When the Sr2PdO3(001) surface in Immm (12.7 Å thick) is calculated with r2SCAN, the surface energy γ is 0.73 J m⁻².